Compound	Space group	Theory	Result
bismuth oxide iodate	Pca2₁	r2SCAN	Kurtz–Perry effective second-harmonic generation coefficient dKP 9.27 pm/V; d_max for E(2ω) ∥ E(ω) 15.9 pm/V; Miller δ 0.113 pm/V
CaGe₄O₉	C2	r2SCAN	Kurtz–Perry effective second-harmonic generation coefficient dKP 0.41 pm/V; d_max for E(2ω) ∥ E(ω) 0.64 pm/V; Miller δ 0.034 pm/V
Ag2BeSiS4	I-4	r2SCAN	Kurtz–Perry effective second-harmonic generation coefficient dKP 7.84 pm/V; d_max for E(2ω) ∥ E(ω) 10.7 pm/V; Miller δ 0.068 pm/V
barium titanium germanate	P4bm	r2SCAN	Kurtz–Perry effective second-harmonic generation coefficient dKP 3.09 pm/V; d_max for E(2ω) ∥ E(ω) 3.55 pm/V; Miller δ 0.260 pm/V
BaSrSiO₄	P2₁2₁2₁	r2SCAN	Kurtz–Perry effective second-harmonic generation coefficient dKP 0.22 pm/V; d_max for E(2ω) ∥ E(ω) 0.30 pm/V; Miller δ 0.020 pm/V
I-copper tungsten sulfide	I4̄2m	r2SCAN	Kurtz–Perry effective second-harmonic generation coefficient dKP 22.2 pm/V; d_max for E(2ω) ∥ E(ω) 30.3 pm/V; Miller δ 0.149 pm/V
BaSrZnP₂	Cmc2₁	r2SCAN	Kurtz–Perry effective second-harmonic generation coefficient dKP 7.48 pm/V; d_max for E(2ω) ∥ E(ω) 13.1 pm/V; Miller δ 0.016 pm/V
Ge₄Se₃S	Pmn2₁	r2SCAN	Kurtz–Perry effective second-harmonic generation coefficient dKP 320 pm/V; d_max for E(2ω) ∥ E(ω) 709 pm/V; Miller δ 0.040 pm/V
C12H24Br2CaN6O7	C2	r2SCAN	Kurtz–Perry effective second-harmonic generation coefficient dKP 0.32 pm/V; d_max for E(2ω) ∥ E(ω) 0.58 pm/V; Miller δ 0.080 pm/V
half-Heusler TaRhSn	-	r2SCAN	Kurtz–Perry effective second-harmonic generation coefficient dKP 68.8 pm/V; d_max for E(2ω) ∥ E(ω) 94.0 pm/V; refractive index 4.281; Miller δ 0.013 pm/V
Ag₂CdSiSe₂S₂	C2	r2SCAN	Kurtz–Perry effective second-harmonic generation coefficient dKP 11.5 pm/V; d_max for E(2ω) ∥ E(ω) 20.4 pm/V; Miller δ 0.070 pm/V
tungsten disulphide	P6̄m2	r2SCAN	Kurtz–Perry effective second-harmonic generation coefficient dKP 4.31 pm/V; d_max for E(2ω) ∥ E(ω) 6.24 pm/V; Miller δ 0.006 pm/V
AlSiAsS	P3m1	r2SCAN	Kurtz–Perry effective second-harmonic generation coefficient dKP 13.4 pm/V; d_max for E(2ω) ∥ E(ω) 18.9 pm/V; Miller δ 0.060 pm/V
La₃AlS₆	Cmc2₁	r2SCAN	Kurtz–Perry effective second-harmonic generation coefficient dKP 3.63 pm/V; d_max for E(2ω) ∥ E(ω) 6.01 pm/V; Miller δ 0.039 pm/V
CuScS2	P3m1	r2SCAN	Kurtz–Perry effective second-harmonic generation coefficient dKP 43.4 pm/V; d_max for E(2ω) ∥ E(ω) 99.8 pm/V; Miller δ 0.075 pm/V
Y4Zr3O12	P1	r2SCAN	Kurtz–Perry effective second-harmonic generation coefficient dKP 0.68 pm/V; d_max for E(2ω) ∥ E(ω) 1.15 pm/V; Miller δ 0.020 pm/V
ZnGa₂TeSe₃	P1	r2SCAN	Kurtz–Perry effective second-harmonic generation coefficient dKP 42.0 pm/V; d_max for E(2ω) ∥ E(ω) 65.9 pm/V; Miller δ 0.159 pm/V
ZnAlSbTe	R3m	r2SCAN	Kurtz–Perry effective second-harmonic generation coefficient dKP 51.1 pm/V; d_max for E(2ω) ∥ E(ω) 71.5 pm/V; Miller δ 0.099 pm/V
Ca4GeSe5	I4	r2SCAN	Kurtz–Perry effective second-harmonic generation coefficient dKP 20.9 pm/V; d_max for E(2ω) ∥ E(ω) 41.5 pm/V; Miller δ 0.130 pm/V
Cd3Se2S	Cc	r2SCAN	Kurtz–Perry effective second-harmonic generation coefficient dKP 21.9 pm/V; d_max for E(2ω) ∥ E(ω) 30.0 pm/V; Miller δ 0.158 pm/V
PZT 75/25	Pm	r2SCAN	Kurtz–Perry effective second-harmonic generation coefficient dKP 5.97 pm/V; d_max for E(2ω) ∥ E(ω) 9.38 pm/V; Miller δ 0.060 pm/V
Sr₄Al₆O₁₂Te	I4̄3m	r2SCAN	Kurtz–Perry effective second-harmonic generation coefficient dKP 0.95 pm/V; d_max for E(2ω) ∥ E(ω) 1.29 pm/V; refractive index 1.708; Miller δ 0.134 pm/V
CaAg₂TiS₄	I4̄2m	r2SCAN	Kurtz–Perry effective second-harmonic generation coefficient dKP 35.8 pm/V; d_max for E(2ω) ∥ E(ω) 48.9 pm/V; Miller δ 0.222 pm/V
SbSeS₅	P1	r2SCAN	Kurtz–Perry effective second-harmonic generation coefficient dKP 27.4 pm/V; d_max for E(2ω) ∥ E(ω) 60.9 pm/V; Miller δ 0.253 pm/V
SrLaGa3O7	Cmm2	r2SCAN	Kurtz–Perry effective second-harmonic generation coefficient dKP 0.12 pm/V; d_max for E(2ω) ∥ E(ω) 0.20 pm/V; Miller δ 0.008 pm/V
calcium zinc oxysulfide	P6₃mc	r2SCAN	Kurtz–Perry effective second-harmonic generation coefficient dKP 2.61 pm/V; d_max for E(2ω) ∥ E(ω) 5.15 pm/V; Miller δ 0.064 pm/V
MnAlSi	I4mm	r2SCAN	Kurtz–Perry effective second-harmonic generation coefficient dKP 31.2 pm/V; d_max for E(2ω) ∥ E(ω) 76.6 pm/V; Miller δ 0.005 pm/V
AuPS2	Pm	r2SCAN	Kurtz–Perry effective second-harmonic generation coefficient dKP 16.4 pm/V; d_max for E(2ω) ∥ E(ω) 21.8 pm/V; Miller δ 0.070 pm/V
LiHgPO4	P-421m	r2SCAN	Kurtz–Perry effective second-harmonic generation coefficient dKP 2.03 pm/V; d_max for E(2ω) ∥ E(ω) 2.77 pm/V; Miller δ 0.164 pm/V
Sn₃As₄	P4̄3m	r2SCAN	Kurtz–Perry effective second-harmonic generation coefficient dKP 237 pm/V; d_max for E(2ω) ∥ E(ω) 324 pm/V; refractive index 3.892; Miller δ 0.084 pm/V
Sr₂CuO₂Cl	R3̄m	r2SCAN	Kurtz–Perry effective second-harmonic generation coefficient dKP 0.00 pm/V; d_max for E(2ω) ∥ E(ω) 0.00 pm/V
Ag₃SiF₇	Cm	r2SCAN	Kurtz–Perry effective second-harmonic generation coefficient dKP 2.49 pm/V; d_max for E(2ω) ∥ E(ω) 5.82 pm/V; Miller δ 0.405 pm/V